Simulation summary

compound; symmetry; system; theory; result
tetragonal MoPt₃; P4/mmm; -; DFT-PBEsol; DOS within ~0.4 eV of EF 0.812 states/eV per atom
BiInNi2O6; R3; Pb substituting for Bi, 1 in 4; HISS; "DOS within ~0.4 eV of EF 0.067 states/eV per atom; spin polarization near the Fermi level 100 %; total spin moment per cell 15 μ_B; largest local spin magnetic moment μ_spin 1.768 μ_B"
hexagonal BaZnGa; P6₃/mmc; neutral Zn on the Ga site (ZnGa), 24-atom cell; vdW-DF3-opt1; DOS within ~0.4 eV of EF 0.840 states/eV per atom
Sr3Cu3Zn8; Immm; -; DFT-r2SCAN; DOS within ~0.4 eV of EF 0.426 states/eV per atom